Computed values

Cr₂ZrGeTe₆ (Fdd2) | r2SCAN+rVV10 | calculated density 6.13 g/cm3 | formation energy ΔE_cp relative to the most competing phases 80 meV per atom | E_coh per atom 3.74 eV atom⁻¹